Calculations on Zn_Al in 2H-AlN (charge 0, spin 1/2, about C3v symmetry, nucleus: Al with 4 N at 1.85 to 1.91 Å, 3.76 Å from the atom with the most spin, mean of 6 alike) with DD-PBE0 on HSE06 geometries yield a ²⁷Al quadrupolar coupling constant of -3.20 MHz and a N↑ − N↓ in the atom's Voronoi cell of -0.001 electrons.